Relaxed structures from a DFT study of Ta on S's site in free-standing monolayer 2H-MoS2

They can include metastable forms and reference structures, such as a clean host or a free molecule. Learned potentials proposed many of the starting structures, and made any amorphous part.

A slab (Mo36S71Ta, charge -2, net moment 1 μB), relaxed in HSE06:
108
Lattice="18.902 0 0 -9.451 16.3696 0 0 0 19" pbc="T T F"
S -0.145 1.738 7.622
S 1.588 4.764 7.669
S 3.317 1.712 7.827
S -1.624 4.568 7.817
S 7.773 15.416 7.829
S 15.701 1.811 7.878
S 4.762 4.521 7.939
S 14.149 4.547 7.937
S -3.171 7.294 7.932
S 3.173 7.302 7.917
S -0.021 7.354 7.869
S 1.571 10.027 7.948
S 6.271 12.711 7.939
S 9.453 12.728 7.929
S -7.777 15.444 7.914
S 4.674 15.443 7.927
S 6.331 1.806 7.995
S 9.459 1.812 7.993
S 12.587 1.816 7.962
S 7.886 4.543 7.984
S 11.021 4.546 7.983
S 6.308 7.277 7.969
S 9.453 7.277 7.984
S 12.594 7.282 7.974
S -4.725 10.014 7.977
S -1.585 10.034 7.958
S 4.721 10.004 7.963
S 7.874 10.002 7.969
S 11.03 10.01 7.978
S -6.267 12.727 7.961
S -3.14 12.74 7.993
S -0.006 12.74 7.983
S 3.129 12.727 7.964
S -4.697 15.455 8.01
S -1.569 15.457 8.002
S 1.557 15.455 7.981
Mo 1.534 2.714 8.898
Mo -1.537 2.718 9.326
Mo -0.035 5.473 9.323
Mo 9.425 16.365 9.282
Mo -3.146 5.447 9.442
Mo 3.148 5.436 9.404
Mo -7.871 13.641 9.447
Mo 6.276 16.367 9.426
Mo 3.2 0.053 9.55
Mo 4.733 2.717 9.517
Mo 7.893 2.728 9.538
Mo 11.037 2.727 9.531
Mo 14.189 2.727 9.474
Mo 6.297 5.455 9.512
Mo 9.452 5.46 9.533
Mo 12.605 5.458 9.514
Mo -4.723 8.186 9.511
Mo -1.578 8.193 9.47
Mo 1.568 8.184 9.456
Mo 4.719 8.183 9.502
Mo 7.874 8.189 9.523
Mo 11.026 8.192 9.527
Mo -6.297 10.922 9.523
Mo -3.147 10.915 9.528
Mo -0.001 10.912 9.514
Mo 3.144 10.91 9.51
Mo 6.292 10.913 9.509
Mo 9.444 10.929 9.506
Mo -4.709 13.639 9.541
Mo -1.567 13.637 9.546
Mo 1.572 13.636 9.528
Mo 4.711 13.636 9.494
Mo 7.853 13.651 9.451
Mo 0.006 16.366 9.545
Mo 3.145 16.365 9.509
Mo -3.133 16.364 9.555
S 1.481 4.308 10.727
S -1.504 4.475 10.92
S 7.905 15.536 10.923
Ta 0.953 1.791 11.016
S 15.871 1.82 10.959
S 14.217 4.538 11.026
S 4.677 4.554 11.02
S -3.125 7.244 11.022
S 0 7.214 10.961
S 3.117 7.22 10.996
S 1.572 9.972 11.043
S 6.306 12.755 11.034
S 9.439 12.787 11.019
S 4.747 15.468 11.024
S 6.314 1.835 11.079
S 9.469 1.821 11.087
S 12.643 1.818 11.055
S 7.867 4.556 11.076
S 11.041 4.551 11.073
S 6.286 7.276 11.06
S 9.45 7.285 11.075
S 12.612 7.276 11.065
S -4.725 9.999 11.07
S -1.569 9.979 11.055
S 4.717 9.996 11.057
S 7.873 10.022 11.06
S 11.017 10.024 11.063
S -3.144 12.721 11.09
S 0.01 12.715 11.081
S 3.157 12.725 11.061
S -6.334 12.76 11.059
S -4.718 15.444 11.088
S -1.561 15.455 11.101
S 1.592 15.456 11.077
S -7.991 15.745 11.11
S 3.383 1.722 11.378

A slab (Mo36S71Ta, charge +1), relaxed in rev-vdW-DF2:
108
Lattice="19.0201 0 0 -9.5101 16.4719 0 0 0 19" pbc="T T F"
S -0.001 1.83 7.766
S 15.756 1.785 7.86
S -1.571 4.677 7.858
S -7.831 15.517 7.859
S 7.84 15.496 7.861
S 3.172 1.837 7.958
S 6.335 1.842 8.024
S 9.501 1.837 8.036
S 12.659 1.841 8.008
S 1.593 4.574 7.958
S 4.755 4.575 8.022
S 7.916 4.576 8.04
S 11.08 4.576 8.027
S 14.246 4.579 7.978
S -3.179 7.339 7.989
S 3.178 7.311 8.024
S 6.336 7.313 8.041
S 9.5 7.316 8.035
S 12.67 7.322 8.016
S 0.015 7.361 7.981
S -4.756 10.066 8.013
S -1.58 10.08 8.01
S 1.597 10.075 8.024
S 4.757 10.055 8.038
S 7.918 10.053 8.028
S 11.091 10.058 8.016
S -6.329 12.795 7.989
S -3.156 12.809 8.011
S 0.008 12.816 8.026
S 3.17 12.804 8.026
S 6.34 12.787 8.01
S 9.502 12.793 7.979
S -4.714 15.549 7.981
S 4.718 15.535 7.988
S -1.572 15.562 8.023
S 1.578 15.56 8.025
Mo 17.4 2.747 9.297
Mo 9.494 16.441 9.296
Mo 3.176 0.009 9.5
Mo 15.858 0.004 9.483
Mo 1.489 2.69 9.484
Mo 14.29 2.746 9.534
Mo -3.158 5.476 9.516
Mo 0.011 5.491 9.5
Mo -7.932 13.744 9.517
Mo 7.938 13.747 9.536
Mo 6.34 0.003 9.58
Mo 9.512 0.005 9.6
Mo 12.686 0.008 9.577
Mo 4.721 2.742 9.575
Mo 7.913 2.747 9.606
Mo 11.095 2.75 9.598
Mo 3.151 5.463 9.575
Mo 6.329 5.484 9.607
Mo 9.505 5.49 9.606
Mo 12.682 5.488 9.578
Mo -4.754 8.232 9.577
Mo -1.583 8.236 9.561
Mo 1.588 8.235 9.58
Mo 4.751 8.225 9.607
Mo 7.922 8.232 9.607
Mo 11.092 8.234 9.593
Mo -6.343 10.984 9.578
Mo -3.169 10.982 9.581
Mo 0.004 10.982 9.59
Mo 3.176 10.981 9.601
Mo 6.344 10.979 9.6
Mo 9.509 10.984 9.58
Mo -4.755 13.728 9.561
Mo -1.582 13.73 9.59
Mo 1.592 13.731 9.596
Mo 4.765 13.727 9.578
S -1.522 4.47 11.016
S -7.986 15.664 11.016
S 3.061 1.804 11.097
S 12.719 1.843 11.136
S 15.982 1.817 11.093
S 1.508 4.494 11.097
S 14.298 4.57 11.109
S -3.156 7.285 11.118
S -0.006 7.292 11.112
S -4.756 10.065 11.146
S -1.587 10.055 11.146
S -6.364 12.842 11.119
S -3.18 12.815 11.146
S 6.371 12.838 11.138
S 9.522 12.843 11.112
S -4.783 15.566 11.112
S 4.794 15.579 11.111
S 7.98 15.679 11.096
Ta -0.46 1.564 11.234
S 6.304 1.827 11.155
S 9.509 1.834 11.169
S 4.722 4.557 11.157
S 7.916 4.573 11.177
S 11.106 4.579 11.164
S 3.15 7.291 11.156
S 6.334 7.314 11.178
S 9.513 7.322 11.172
S 12.688 7.316 11.151
S 1.584 10.059 11.16
S 4.757 10.063 11.171
S 7.933 10.074 11.166
S 11.096 10.075 11.152
S 0.002 12.813 11.16
S 3.185 12.82 11.161
S -1.592 15.56 11.159
S 1.6 15.566 11.16

A slab (Mo36S71Ta, net moment 1 μB), relaxed in rev-vdW-DF2:
108
Lattice="19.0201 0 0 -9.5101 16.4719 0 0 0 19" pbc="T T F"
S -0.001 1.829 7.726
S 15.762 1.799 7.806
S -1.573 4.661 7.837
S -7.845 15.525 7.838
S 7.855 15.496 7.808
S 3.183 1.833 7.894
S 12.661 1.845 7.945
S 1.594 4.584 7.893
S 14.258 4.587 7.945
S 0.006 7.354 7.943
S 6.344 12.788 7.946
S 9.516 12.8 7.946
S -4.724 15.545 7.944
S 4.69 15.519 7.889
S 6.343 1.836 7.965
S 9.504 1.837 7.976
S 4.764 4.581 7.956
S 7.929 4.58 7.985
S 11.093 4.584 7.983
S -3.178 7.33 7.972
S 3.177 7.321 7.964
S 6.346 7.322 7.984
S 9.514 7.323 7.996
S 12.68 7.327 7.994
S -4.758 10.065 7.997
S -1.591 10.072 7.981
S 1.584 10.07 7.971
S 4.758 10.058 7.976
S 7.932 10.061 7.984
S 11.1 10.064 7.994
S -6.336 12.801 7.973
S -3.169 12.804 7.981
S -0.008 12.807 7.974
S 3.155 12.795 7.955
S -1.582 15.554 7.972
S 1.563 15.552 7.955
Mo 17.418 2.722 9.272
Mo 9.482 16.47 9.274
Mo 1.513 2.704 9.407
Mo 6.317 16.458 9.398
Mo 3.175 0.019 9.461
Mo 6.34 0.004 9.53
Mo 9.508 0.001 9.538
Mo 12.676 0 9.498
Mo 4.732 2.747 9.509
Mo 7.919 2.747 9.546
Mo 11.098 2.746 9.539
Mo 14.287 2.742 9.48
Mo -3.15 5.464 9.497
Mo 0.019 5.485 9.459
Mo 3.16 5.47 9.508
Mo 6.337 5.489 9.545
Mo 12.69 5.486 9.546
Mo -1.581 8.231 9.534
Mo 1.588 8.234 9.529
Mo 4.753 8.23 9.545
Mo 0 10.98 9.545
Mo 3.17 10.979 9.538
Mo 6.342 10.983 9.54
Mo 9.511 10.992 9.547
Mo -4.757 13.733 9.535
Mo -1.586 13.728 9.546
Mo 1.583 13.725 9.53
Mo 4.753 13.723 9.498
Mo 7.933 13.748 9.482
Mo -7.938 13.757 9.498
Mo 9.512 5.491 9.559
Mo -4.75 8.23 9.561
Mo 7.926 8.237 9.559
Mo 11.097 8.237 9.566
Mo -6.343 10.989 9.561
Mo -3.17 10.981 9.558
S 3.061 1.832 11.035
S 16.005 1.779 11.008
S -1.499 4.442 10.99
S 1.532 4.481 11.034
S 4.778 15.57 11.031
S -7.997 15.697 10.991
S 7.958 15.719 11.01
S 6.307 1.834 11.096
S 9.511 1.829 11.109
S 12.719 1.826 11.072
S 14.302 4.547 11.078
S 4.728 4.56 11.091
S 7.917 4.572 11.119
S 11.107 4.567 11.117
S -3.147 7.276 11.097
S 0.007 7.284 11.073
S 3.157 7.291 11.095
S 6.332 7.316 11.119
S 9.509 7.32 11.131
S 12.689 7.31 11.127
S -4.754 10.067 11.128
S -1.58 10.055 11.115
S 1.588 10.058 11.106
S 4.754 10.068 11.109
S 7.924 10.08 11.118
S 11.09 10.08 11.127
S -3.177 12.821 11.115
S 0.004 12.814 11.109
S 3.181 12.82 11.09
S 6.356 12.848 11.073
S -6.367 12.854 11.098
S 9.505 12.858 11.079
S -4.783 15.581 11.075
S -1.59 15.563 11.107
S 1.598 15.562 11.091
Ta -0.397 1.605 11.274

A slab (Mo36S71Ta, charge -1), relaxed in rev-vdW-DF2:
108
Lattice="19.0201 0 0 -9.5101 16.4719 0 0 0 19" pbc="T T F"
S 1.571 4.732 7.822
S 7.78 15.49 7.821
S 0.071 1.789 7.901
S 3.266 1.789 7.912
S -7.842 15.498 7.914
S 6.368 1.835 8.024
S 9.526 1.834 8.045
S 12.698 1.837 8.031
S 15.874 1.824 7.98
S -1.568 4.557 7.979
S 4.775 4.58 7.978
S 7.951 4.569 8.026
S 11.121 4.568 8.047
S 14.288 4.562 8.037
S -3.168 7.302 8.031
S 6.352 7.322 7.999
S 9.532 7.309 8.03
S 12.699 7.303 8.047
S -0.02 7.377 7.972
S 3.175 7.377 7.961
S 11.114 10.048 8.026
S -4.751 10.051 8.045
S -1.603 10.081 8.024
S 1.563 10.097 7.994
S 4.741 10.074 7.986
S 7.93 10.056 7.999
S -6.331 12.786 8.024
S -3.179 12.811 8.042
S -0.025 12.826 8.025
S 3.132 12.815 7.994
S 6.293 12.779 7.962
S 9.516 12.793 7.979
S -4.729 15.542 8.017
S 4.695 15.545 7.972
S -1.589 15.564 8.042
S 1.563 15.565 8.025
Mo 1.704 2.893 9.347
Mo 9.437 16.295 9.347
Mo -1.479 2.684 9.509
Mo 0.019 5.524 9.505
Mo 3.15 5.54 9.499
Mo 1.582 8.261 9.545
Mo 4.731 13.716 9.546
Mo 7.871 13.719 9.5
Mo 6.32 16.437 9.505
Mo -6.327 16.467 9.545
Mo 6.333 0.007 9.602
Mo 9.509 0.003 9.609
Mo 4.755 2.745 9.554
Mo 7.935 2.75 9.605
Mo 11.118 2.741 9.612
Mo 14.313 2.726 9.584
Mo -3.129 5.458 9.584
Mo 6.345 5.492 9.564
Mo 9.524 5.484 9.604
Mo 12.708 5.475 9.615
Mo -4.74 8.218 9.612
Mo -1.584 8.244 9.581
Mo 7.929 8.234 9.575
Mo 11.108 8.227 9.604
Mo 4.751 8.251 9.552
Mo -3.174 10.981 9.609
Mo -0.012 10.992 9.586
Mo 3.157 10.988 9.562
Mo 6.325 10.977 9.552
Mo 9.511 10.977 9.565
Mo 12.681 10.972 9.605
Mo -7.925 13.728 9.554
Mo -4.765 13.73 9.602
Mo -1.596 13.733 9.607
Mo 1.569 13.731 9.586
Mo 3.163 16.467 9.581
S 3.064 1.846 11.11
S 15.98 1.774 11.103
S -1.472 4.49 11.103
S 1.573 4.588 11.052
S 4.721 4.602 11.093
S 0.015 7.32 11.114
S 3.161 7.331 11.107
S 6.328 7.325 11.128
S 1.584 10.069 11.135
S 4.747 10.071 11.125
S 7.916 10.075 11.128
S 3.167 12.81 11.135
S 6.326 12.813 11.108
S 9.47 12.829 11.093
S 4.762 15.543 11.115
S -7.991 15.644 11.11
S 7.906 15.56 11.053
Ta 0.573 1.497 11.154
S 6.319 1.849 11.157
S 9.52 1.834 11.176
S 12.726 1.817 11.161
S 14.319 4.544 11.164
S 7.915 4.586 11.158
S 11.113 4.57 11.179
S -3.135 7.288 11.16
S 9.507 7.323 11.16
S 12.694 7.309 11.179
S -4.753 10.056 11.176
S -1.58 10.063 11.162
S 11.081 10.07 11.159
S -6.368 12.821 11.158
S -3.183 12.815 11.174
S -0.004 12.814 11.163
S -4.779 15.571 11.157
S -1.595 15.566 11.174
S 1.59 15.553 11.163

A slab (Mo36S71Ta, charge -2, net moment 1 μB), relaxed in rev-vdW-DF2:
108
Lattice="19.0201 0 0 -9.5101 16.4719 0 0 0 19" pbc="T T F"
S 1.567 4.751 7.82
S 7.765 15.485 7.82
S 0.082 1.784 7.942
S 3.263 1.785 7.927
S -7.841 15.499 7.928
S 6.372 1.829 8.029
S 12.698 1.836 8.035
S 15.877 1.822 7.988
S -1.565 4.557 7.988
S 4.769 4.576 7.988
S 7.949 4.568 8.031
S 14.29 4.561 8.043
S -3.166 7.303 8.035
S 6.349 7.321 8.003
S 9.53 7.309 8.033
S -0.02 7.381 7.98
S 3.173 7.388 7.96
S 11.114 10.05 8.031
S -1.601 10.083 8.03
S 1.562 10.099 7.997
S 4.738 10.076 7.987
S 7.93 10.058 8.003
S -6.323 12.785 8.029
S -0.023 12.825 8.031
S 3.13 12.815 7.997
S 6.284 12.775 7.96
S 9.517 12.799 7.988
S -4.723 15.538 8.027
S 4.694 15.544 7.98
S 1.563 15.562 8.03
S 9.527 1.832 8.051
S 11.119 4.568 8.05
S 12.699 7.304 8.051
S -4.748 10.051 8.051
S -3.175 12.81 8.051
S -1.587 15.562 8.05
Mo 1.722 2.933 9.357
Mo 9.416 16.26 9.358
Mo -1.484 2.688 9.523
Mo 0.021 5.529 9.512
Mo 3.144 5.559 9.5
Mo 1.585 8.268 9.549
Mo 4.728 13.711 9.549
Mo 7.854 13.715 9.5
Mo 6.318 16.435 9.512
Mo 6.338 0.005 9.61
Mo 9.511 0.001 9.614
Mo 4.762 2.731 9.56
Mo 7.934 2.748 9.609
Mo 11.119 2.741 9.616
Mo 14.311 2.722 9.588
Mo -3.127 5.463 9.588
Mo 6.342 5.491 9.566
Mo 9.523 5.486 9.606
Mo 12.707 5.475 9.616
Mo -4.739 8.217 9.616
Mo -1.586 8.247 9.586
Mo 7.929 8.234 9.577
Mo 11.105 8.227 9.606
Mo 4.749 8.254 9.554
Mo -3.17 10.98 9.614
Mo -0.009 10.994 9.591
Mo 3.155 10.99 9.565
Mo 6.321 10.978 9.554
Mo 9.51 10.979 9.566
Mo 12.683 10.972 9.609
Mo -7.91 13.728 9.56
Mo -4.761 13.726 9.61
Mo -1.59 13.73 9.614
Mo 1.57 13.728 9.591
Mo -6.314 16.457 9.56
Mo 3.16 16.467 9.585
Ta 0.583 1.495 11.121
S 3.068 1.843 11.115
S 15.977 1.775 11.11
S -1.475 4.494 11.11
S 1.579 4.61 11.067
S 4.716 4.6 11.089
S 0.016 7.326 11.118
S 3.163 7.34 11.112
S 6.326 7.324 11.128
S 1.585 10.072 11.14
S 4.746 10.071 11.127
S 7.915 10.076 11.128
S 3.165 12.809 11.14
S 6.32 12.808 11.112
S 9.469 12.833 11.089
S 4.759 15.54 11.117
S 7.893 15.545 11.066
S -7.988 15.639 11.115
S 6.324 1.847 11.166
S 9.522 1.834 11.179
S 12.724 1.816 11.165
S 14.321 4.543 11.165
S 7.913 4.587 11.159
S 11.112 4.571 11.18
S -3.136 7.29 11.165
S 9.505 7.324 11.162
S 12.693 7.308 11.18
S -4.752 10.054 11.179
S -1.578 10.064 11.167
S 11.079 10.07 11.159
S -6.363 12.817 11.166
S -3.179 12.812 11.18
S -0.001 12.812 11.169
S -4.766 15.563 11.166
S -1.59 15.564 11.18
S 1.59 15.552 11.167
